[a thermal average over PBEsol's bands (fitted to HSE06's)] SrLiP (P63/mmc): m*_cond (electrons, HSE06 bands) = 0.474 mₑ
[a thermal average over PBEsol's bands (fitted to HSE06's, with spin-orbit coupling)] Bi2OSe2 (P4/nmm): m*_cond (electrons, HSE06 bands) = 0.127 mₑ